Calculated properties

K2VCl6 (space group Pnnm) | HSE | theoretical band gap 2.3 eV
C6H11Cl13N2Zn6 (space group C2) | r2SCAN+rVV10 | theoretical band gap 4.4 eV